Calculated properties

| Compound | Case | Functional | Remark | Result |
|---|---|---|---|---|
| H-terminated Si(111) (one H per surface Si atom) | etch step (*Si)GeCl3 + HCl(g) → *SiH + GeCl4(g) (HCl breaking the last Ge-Si back bond), cell area 1.15 nm² | HSE06-D3(BJ)//r²SCAN+rVV10 | its k-points omit Γ, so the gap may be too wide | lowest unoccupied level of the slab (after the step, with any gaseous product gone, relative to vacuum) -3.42 eV |
| AlN | Al-site Zr, neutral charge state, 1 unpaired electron, defect concentration 1 × 10²⁰ cm⁻³, T = 300 K, RTA | r²SCAN + T-matrix and Boltzmann transport | this method missed its lab check; leaves out scattering by the defect's spin or reorientation; the change in the bonds probably reaches beyond the atoms calculated; the force constants are rough | phonon frequency (below which 50% of the heat is carried) 7.5 THz; phonon mean free path (below which 50% of the heat is carried) 35 nm |
| baddeleyite-type HfO2 | Hf-site Cr | r²SCAN with HSE06 band edges | less sure for a partly filled d or f shell; the host's gap may be too narrow; this method missed its lab check | transition level above valence band (-1/-2) 4.68 eV; transition level below conduction band (-1/-2) 1.01 eV |
| alpha-cristobalite SiO2 (101) surface, single silanol coverage 4.9 /nm² | reaction O-AlMe2* + H → O-AlMe(CH2)* + H2 (hydrogen abstraction by a radical; following O-H* + AlMe3 → O-AlMe2* + CH4; the grafted Al is bonded to one O and one OH of the surface), 1.63 nm² supercell | rev-vdW-DF2//r²SCAN+rVV10 | not checked against measurements | activation barrier (from the adsorbed state) 0.14 eV; transition-state energy (relative to the separated reactants) 0.03 eV; reverse barrier (from the adsorbed products) 0.38 eV; overall barrier (largest rise from any state to a later one, desorption included) 0.14 eV |
| a regular In-O bond near the interface of amorphous Al2O3 on amorphous InGaZn4O7 | 2.0 Å into the amorphous InGaZn4O7 from interface 2, total charge 0, reaction: In-O + H2O → In-OH + H-O | r²SCAN | one path at one site in one model; more than one step, with one saddle converged; not checked against measurements | forward barrier 0.65 eV; reverse barrier 0.49 eV |
| borophosphosilicate glass with three B and two P to 14 Si (modelled as Si28B6P4O75) | reaction B-O + NH3 → B-NH2 + H-O of one molecule with one B-O bond, lowest found in a search over such bonds | r²SCAN on r²SCAN+rVV10 geometries | barely checked against measurements; the glass is a bond-switching model; probably about 0.2 eV too low, to judge by coupled cluster on molecules | transition-state energy (relative to the free gas and the empty glass) 0.31 eV |
| clean (100) surface of TiN | reaction [C6H18NSi2]* + MoO2Cl2 → Cl* + [C6H18NSi2]MoO2Cl* at a full inhibitor layer of hexamethyldisilazane (bound by SiMe3(NHSiMe3) → Si2C6H18N* + ½ H2; 1.7 per nm²), surface cell area 1.78 nm² | rev-vdW-DF2//r²SCAN+rVV10 | not checked against measurements; a lower path may exist; its electronic state is in doubt; the top may be a constrained point on the way into the layer | transition-state energy (relative to the separated reactants) -0.05 eV |
| amorphous InGaZnO4 | Zn atom (bonded to 4 O and 1 H; to 5 O without the defect; 1.70 Å from the defect) at interstitial H (charge -1; as H on metal; nearest metals Ga at 1.7 Å, Zn at 1.7 Å, Zn at 2.8 Å, Ga at 3.1 Å and Zn at 3.2 Å) | LAK on r²SCAN geometries | such values missed their lab check; a learned potential made the glass; usually not the lowest form at this charge | quadrupole coupling C_Q of ⁶⁷Zn -20.6 MHz |
| the gas-phase ion-pair formation e⁻ + ScF → Sc⁺ + F⁻ + e⁻ | - | ωB97M-V//ωB97X-D3(BJ) | not checked against measurements; spin-contaminated | thermochemical threshold energy at 0 K 9.24 eV |
| Mo(110) (clean surface) | MoOF4 adsorbed on a full inhibitor layer of bis(dimethylamino)dimethylsilane (bound by SiMe2(NMe2)2 → SiC6H17N2* + ½ H2; 2.0 per nm²), less one molecule per cell,, surface cell area 1.54 nm² | optB88-vdW//r²SCAN+rVV10 | not checked against measurements | molecular adsorption energy (negative if bound) -4.06 eV |
| Ru(0001) (clean surface) | reaction MoCl5 → MoCl4* + Cl* at a full inhibitor layer of (dimethylamino)trimethylsilane (bound by SiMe3(NMe2) → SiC5H14N* + ½ H2; 1.9 per nm²), 1.57 nm² periodic slab, gas held at 10 Pa | transition-state theory on r²SCAN+rVV10 | not checked against measurements; the inhibitors move aside, over an unknown barrier; the product can fall back, so it assumes a further step that takes 1 s; with estimated vibrations | log10 of the net rate per site in s⁻¹, ignoring competing reactions (250 °C) 3.3; log10 of the net rate per site in s⁻¹, ignoring competing reactions (400 °C) 2.7; log10 of the net rate per site in s⁻¹, ignoring competing reactions (550 °C) 2.3 |
| MFM capacitor at V = 0 (film: Pca21 Hf0.5Zr0.5O2 (001), both electrodes: Mo (110)) | 8 cation planes thick, ordered alloy, bcc Mo strained to fit the film, abrupt single-domain model, polarization counted from cubic fluorite, with 1/6 O removed for each outermost cation at its top interface, at the bottom electrode | RPBE on r²SCAN+rVV10 geometries | the same calculation in r2SCAN+rVV10 missed its lab check; includes any change in the interface's bonding | change in the electron barrier on polarization switching (pointing away from the electrode minus toward it) 0.21 eV |
| amorphous 3:1:2 indium-gallium-zinc oxide | O atom (neighbours Zn at 1.83 Å (which has 3 O), In at 2.09 Å (5 O), In at 2.11 Å (6 O); 2.98 Å from the defect) at an O vacancy (charge +2; the missing O was bonded to 2 In and 2 Zn; nearest metals Zn at 1.9 Å, In at 2.2 Å, In at 2.3 Å, Zn at 2.5 Å and In at 3.6 Å), 1 eV broadening applied, energy calibrant: measured ZnO peak | r²SCAN with half a core hole | such values missed their lab check; a learned potential made the glass | onset of the O K-edge absorption (where the cross-section reaches 0.25 Mb) 531.68 eV; centroid of the O K-edge absorption (over 528 to 548 eV) 538.61 eV; peak energy of the O K-edge absorption (1st of 4 peaks) 534.2 eV; peak energy of the O K-edge absorption (2nd of 4 peaks) 539.8 eV; peak energy of the O K-edge absorption (3rd of 4 peaks) 542.4 eV; peak energy of the O K-edge absorption (4th of 4 peaks) 546.0 eV |
| RhCl2(ads) → RhCl(ads) + Cl(ads) on Rh(111) at an O precoverage of 9.9 nm⁻² | supercell area of 1.01 nm² | r²SCAN+rVV10//rev-vdW-DF2 | the same calculation in rev-vdW-DF2 missed its lab check on clean surfaces' barriers; the layer rearranges into a higher form than its reference, and a lower one may exist; the barrier may be too high, as the path starts above the reactants' lowest state; the search may have missed a lower arrangement of the layer; no saddle, and the path may rise further; the slab's lower magnetic state isn't used | energy of the proposed path's top above the adsorbed reactant 0.72 eV; energy of the proposed path's top above the separately adsorbed products 0.08 eV |
| gaseous ZnHBr | name: bromohydridozinc | ωB97X-D3(BJ) | - | harmonic wavenumber (mode 1 of 4 in ascending order) 322 cm-1; harmonic wavenumber (mode 2 of 4 in ascending order) 435 cm-1; harmonic wavenumber (mode 3 of 4 in ascending order) 436 cm-1; harmonic wavenumber (mode 4 of 4 in ascending order) 1993 cm-1 |
| an adlayer of N(CH3)2 on Mo/Si-terminated tetragonal MoSi2(110) | 1.25 nm² cell | optB88-vdW//rev-vdW-DF2 | not checked against measurements | mean formation energy per adsorbate (5.6 per nm², against CH4(g), NH3(g) and H2(g)) 1.49 eV |
| surface reaction SiClF3(a) → SiClF2(a) + F(a) over IrSi(011) | - | non-spin-polarized r²SCAN+rVV10//rev-vdW-DF2 | the same calculation in rev-vdW-DF2 missed its lab check; these minima needn't be the lowest | forward barrier from the local minimum just before the transition state 0.569 eV; reverse barrier from the local minimum just after the transition state 2.126 eV |
| unsupported (111) nanosheet comprising 2 cationic layers of orthorhombic Pca21-Hf0.5Zr0.5O2 | P ∥ c, alt. Hf/Zr planes, F⁻ ads. on (+) face, O swapped for F on (−) face, 1 each per 45 Å² | one-shot HSE06 on r²SCAN+rVV10 orbitals and geometries | not checked against measurements; the k-mesh can miss a band edge | ionisation energy (polarization's positive face) 8.32 eV; ionisation energy (polarization's negative face) 7.78 eV; electron affinity (polarization's positive face) 2.86 eV; electron affinity (polarization's negative face) 2.32 eV; calculated band gap (counting any surface states) 5.46 eV |
| gas-phase ion-pair formation e⁻ + GaH2(NEt2) → GaH2⁻ + NEt2⁺ (rearranged) + e⁻ | - | CCSD(T)//ωB97X-D3(BJ) | not checked against measurements | thermochemical threshold energy at 0 K 7.46 eV |
| Ni(CH2CHCH2)Cp adsorbed on Si-terminated NiSi2(111) precovered with 5.2 I per nm² | supercell area of 1.15 nm² | RPBE//rev-vdW-DF2 | the same calculation in rev-vdW-DF2 missed its lab check on clean surfaces | formation energy (against Ni(CH2CHCH2)Cp(g)) 0.40 eV |
| amorphous 1:1:2 indium-gallium-zinc oxide | O atom (bonded to 2 Ga and 1 Zn at 1.83 to 2.00 Å), non-defective cell, melt-quench realization 3 | LAK on r²SCAN geometries | such values missed their lab check; a learned potential made the glass | quadrupole coupling C_Q of ¹⁷O 5.57 MHz |
| amorphous indium-gallium oxide (3:1 In:Ga) | O atom (bonded to 2 In and 1 Ga; 2.88 Å from the defect) at interstitial H (charge -1; as a hydroxyl; nearest metals In at 2.6 Å, In at 2.6 Å, In at 3.2 Å, Ga at 3.2 Å and In at 3.3 Å) | r²SCAN | not checked against measurements; a learned potential made the glass; it may ionize in a larger cell; metals trap two of the electrons, and in HSE06 such forms are almost never as stable as charge +1; without the cell's charged background, about 0.2 eV higher per unit of positive charge; with the core hole its sign may differ | initial-state O 1s binding-energy shift (relative to its element's mean in the defect-free film) -0.04 eV; initial-state O 1s binding-energy shift (relative to the same atom without the defect) -0.04 eV |
| initially bare GaN(10-10), after adsorbing 2.0 HCl per nm² | 0.99 nm² cell | r²SCAN+rVV10 | - | mean Bader charge before the modification (surface N bonded to 1 H of the added atoms) -1.59 e; mean Bader charge after the modification (surface N bonded to 1 H of the added atoms) -1.51 e; mean length of the intact back bonds to Ga before the modification (surface N bonded to 1 H of the added atoms) 1.858 Å; mean length of the intact back bonds to Ga after the modification (surface N bonded to 1 H of the added atoms) 1.935 Å |
| a free-standing (100) film of 4 cation layers cut from polar orthorhombic (Pca21) ZrO2 | polar axis c, in-plane lattice relaxed, with areas as cut, bare | one-shot HSE06 on r²SCAN+rVV10 orbitals and geometries | not checked against measurements; the k-mesh can miss a band edge | ionisation energy (face with the higher vacuum level) 8.17 eV; ionisation energy (face with the lower vacuum level) 7.79 eV; electron affinity (face with the higher vacuum level) 3.58 eV; electron affinity (face with the lower vacuum level) 3.20 eV; calculated band gap (counting any surface states) 4.59 eV |